compound  space group  system  method  result
gadolinium nickel germanide (GdNiGe)  Pnma  gadolinium-155 Mössbauer spectra  r²SCAN  Gd isomer shift relative to the SmPd$_3$ source 0.40 mm/s; gadolinium nuclear quadrupole coupling e²Qq 2.04 mm/s; principal EFG component V$_{zz}$ at the Gd site 4.64 ×10²¹ V/m²; quadrupole asymmetry parameter for gadolinium 0.32
La3AgO  Pnma  -  r2SCAN+rVV10  minimum La–O interatomic distance 2.57 Å; minimum La–Ag interatomic distance 3.08 Å
FeTa4S8  P63/mmc  -  r²SCAN  mean atoms-in-molecules (AIM) charge on Fe 1.11 e; mean atoms-in-molecules (AIM) charge on Ta 1.73 e; mean atoms-in-molecules (AIM) charge on S -1.00 e
Hg$_3$SbI$_3$  Pm  -  r2SCAN+rVV10  E(VB) − E(VB−1) 0.30 eV
Hf-Al compound Hf$_3$Al  P6$_3$/mmc  -  r²SCAN  5d-projected local density of states at the Fermi level per eV per hafnium atom 0.59; 3p-projected local density of states at the Fermi level per eV per aluminum atom 0.14
tetragonal TbAu2Si2  I4/mmm  -  r²SCAN  G 50.4 GPa; Young's modulus 134 GPa; Poisson's ratio ν 0.33; volumetric mass density 11 g/cm³; hydrostatic bulk modulus 127 GPa; elastic anisotropy index Aᵁ 0.58
Sn$_2$Sb$_2$Te$_5$  P$\bar{3}$m1  -  r2SCAN+rVV10  minimum Sn–Te interatomic distance 2.96 Å; minimum Sb–Te interatomic distance 3.02 Å
yttrium iron aluminum oxide (Y$_2$FeAlO$_6$)  P2$_1$/c  -  r2SCAN+U  electron density-of-states effective mass 10 m0; effective density of states in the conduction band at room temperature 8.1e+20 cm^-3; gap to the next-higher conduction band in the same spin channel 0.00 eV; hole effective mass 13 m0; hole density-of-states effective mass 11 m0; N$_V$ (300 K) 9.5e+20 cm^-3
PbNaB$_5$O$_9$  P2$_1$/c  -  r²SCAN  occupation n_6s per Pb atom 1.9; lead 6s band centre (filled states only, valence band top at zero) -4.70 eV; occupation n_6p per Pb atom 0.9; lead 6p band centre (filled states only, valence band top at zero) -2.63 eV; occupation n_2p per B atom 1.1; boron 2p band centre (filled states only, valence band top at zero) -5.20 eV
CsV3[BP2O8(OH)2]2·2H2O  C2/m  -  r2SCAN+U  minimum H–O interatomic distance 0.98 Å; minimum B–O interatomic distance 1.47 Å; minimum P–O interatomic distance 1.52 Å; minimum V–O interatomic distance 1.98 Å; minimum Cs–O interatomic distance 3.22 Å
Ti-Cr-Pd compound Ti$_2$CrPd$_9$  P4/mmm  -  r²SCAN  principal EFG component V$_{zz}$ at the Ti site -0.17 ×10²¹ V/m²; quadrupole asymmetry parameter for titanium 0.00; magnitude of e²qQ/h at the Ti site 1.04 MHz; maximum titanium nuclear quadrupole resonance (NQR) frequency 0.222 MHz; principal EFG component V$_{zz}$ at the Cr site -1.21 ×10²¹ V/m²; quadrupole asymmetry parameter for chromium 0.00
barium iron fluoride (Ba$_7$Fe$_7$F$_{34}$)  C2/m  -  r2SCAN+U  C46 -0.5 GPa
Nb3MoRu  Cmcm  -  r²SCAN  occupation n_4d per Nb atom 4.1; Nb 4d-band center vs. E$_F$ (occupied states) -2.61 eV; occupation n_4d per Mo atom 5.3; Mo 4d-band center vs. E$_F$ (occupied states) -2.39 eV; occupation n_4d per Ru atom 7.2; Ru 4d-band center vs. E$_F$ (occupied states) -3.22 eV
scandium titanium phosphide (Sc$_3$TiP$_4$)  Cmmm  -  r²SCAN  C$_{abs}$/V of a small sphere in water (400–700 nm) 13 μm²/μm³; C$_{abs}$/V of a small sphere in water (700–1350 nm) 7.4 μm²/μm³
cesium gallium arsenide (Cs$_6$GaAs$_3$)  P2$_1$/m  -  r2SCAN+rVV10  mean atoms-in-molecules (AIM) charge on Cs 0.66 e; mean atoms-in-molecules (AIM) charge on Ga 0.42 e; mean atoms-in-molecules (AIM) charge on As -1.47 e
Gd-Pd-Zn compound GdPdZn  P$\bar{6}$2m  -  r²SCAN  bulk modulus K 93 GPa